{"formula": "GeMgTe2", "sg": "R-3m, #166", "xc": "r2SCAN, of the electrons alone, at long wavelengths", "birefringence Δn": 0.391, "refr. index": 4.040}
{"formula": "MoO4Sc", "sg": "C2/m, #12", "xc": "r2SCAN, of the electrons alone, at long wavelengths", "birefringence Δn": 0.654, "refr. index": 2.548}
{"formula": "CsPtTlP2", "sg": "Cmcm", "xc": "r2SCAN, of the electrons alone, at long wavelengths", "birefringence Δn": 0.902, "refr. index": 3.574}
{"formula": "Rb2MgCl4", "sg": "I4/mmm", "xc": "r2SCAN, of the electrons alone, at long wavelengths", "birefringence Δn": 0.009, "refr. index": 1.585}
{"formula": "Bi2GeTe4", "sg": "R-3m, #166", "xc": "r2SCAN, of the electrons alone, at long wavelengths", "birefringence Δn": 1.071, "refr. index": 5.428}
{"formula": "Br4Cs2Sr", "sg": "I-42d, #122", "xc": "r2SCAN, of the electrons alone", "birefringence Δn": 0.016, "refr. index": 1.726}
{"formula": "Cs2NaGaSb2", "sg": "Ibam", "xc": "r2SCAN, of the electrons alone, at long wavelengths", "birefringence Δn": 0.574, "refr. index": 2.699}
{"formula": "Na2O6TiW", "sg": "P-1, #2", "xc": "HSE06, of the electrons alone, at long wavelengths", "birefringence Δn": 0.350, "refr. index": 1.881}
{"formula": "As2LiNaTe4", "sg": "R-3m, #166", "xc": "r2SCAN, of the electrons alone, at long wavelengths", "birefringence Δn": 1.758, "refr. index": 4.280}
{"formula": "CaSnS2", "sg": "I41/amd", "xc": "r2SCAN, of the electrons alone, at long wavelengths", "birefringence Δn": 1.226, "refr. index": 3.630}
{"formula": "As4CdSi2Zn", "sg": "I-4, #82", "xc": "r2SCAN, of the electrons alone, at long wavelengths", "birefringence Δn": 0.014, "refr. index": 3.353}
{"formula": "Br6Rb2Zr", "sg": "Fm-3m, #225", "xc": "r2SCAN, of the electrons alone, at long wavelengths", "birefringence Δn": 0.000, "refr. index": 1.848}
{"formula": "B2F7Rb", "sg": "Pc, #7", "xc": "r2SCAN, of the electrons alone, at long wavelengths", "birefringence Δn": 0.014, "refr. index": 1.338}
{"formula": "CsO3P", "sg": "P21/c, #14", "xc": "HSE06, of the electrons alone, at long wavelengths", "birefringence Δn": 0.006, "refr. index": 1.522}
{"formula": "AsSe2Tl", "sg": "R-3m, #166", "xc": "r2SCAN, of the electrons alone, at long wavelengths", "birefringence Δn": 0.010, "refr. index": 4.890}
{"formula": "TlGaTe2", "sg": "I4/mcm", "xc": "r2SCAN, of the electrons alone, at long wavelengths", "birefringence Δn": 0.161, "refr. index": 3.428}
{"formula": "AlCNS2", "sg": "Pmn21, #31", "xc": "r2SCAN, of the electrons alone, at long wavelengths", "birefringence Δn": 0.329, "refr. index": 1.948}
{"formula": "HgI2Li2Se", "sg": "Cmc21, #36", "xc": "r2SCAN, of the electrons alone, at long wavelengths", "birefringence Δn": 0.274, "refr. index": 2.033}
{"formula": "Ba2SrI6", "sg": "Immm", "xc": "r2SCAN, of the electrons alone", "birefringence Δn": 0.001, "refr. index": 1.903}
{"formula": "Au2C4N4Pb", "sg": "I4/mmm, #139", "xc": "r2SCAN, of the electrons alone", "birefringence Δn": 0.054, "refr. index": 2.332}
{"formula": "NaScSe2", "sg": "P3m1", "xc": "r2SCAN, of the electrons alone, at long wavelengths", "birefringence Δn": 0.510, "refr. index": 2.384}
{"formula": "KCuZrSe3", "sg": "Cmcm", "xc": "r2SCAN, of the electrons alone, at long wavelengths", "birefringence Δn": 1.138, "refr. index": 2.998}
{"formula": "NaOH·2H2O", "sg": "Amm2, #38", "xc": "r2SCAN, of the electrons alone, at long wavelengths", "birefringence Δn": 0.096, "refr. index": 1.499, "lab value": "NaOH(H2O)2 (phase not stated): refractive index 1.435 (at 589 nm, least principal value)"}
{"formula": "NaPt2Se3", "sg": "R-3m, #166", "xc": "r2SCAN, of the electrons alone, at long wavelengths", "birefringence Δn": 1.058, "refr. index": 3.271}